Calculated properties

r²SCAN predicts that Yb3Ga5O12 (Ia-3d) has an E_form of -2.65 eV atom⁻¹. r2SCAN+rVV10 gives trigonal TlSrLaCl6 (P-31c) an E_form of -2.42 eV atom⁻¹. r2SCAN+rVV10 predicts that triclinic C16H24CdN8O8 (P-1) has an E_form of -0.43 eV atom⁻¹. r²SCAN predicts that cubic Nb15Ru (Pm-3m) has an E_form of -0.07 eV atom⁻¹. r2SCAN+rVV10 gives ZrSBr (Pmmn) an E_form of -1.76 eV atom⁻¹. r²SCAN gives Er3Ni19B10 (C2/m) an E_form of -0.45 eV atom⁻¹. r²SCAN gives Y2Sc2C2N (C2/m) an E_form of -0.89 eV atom⁻¹. r²SCAN predicts that YZr2Al (Cmcm) has an E_form of -0.20 eV atom⁻¹. r²SCAN gives rhombohedral Rh2Cu2Zn3 (R-3m) an E_form of -0.25 eV atom⁻¹. r²SCAN gives monoclinic V2Mo4Al3C3 (C2/c) an E_form of -0.32 eV atom⁻¹. r²SCAN predicts that rhombohedral Ti4V9 (R-3m) has an E_form of 0.11 eV atom⁻¹. r²SCAN gives orthorhombic CsCuF5 (Immm) an E_form of -1.90 eV atom⁻¹.